{"compound": "HgZn4Te3Se2", "space_group": "P1", "method": "r²SCAN+rVV10", "formation energy [eV per atom]": -0.55}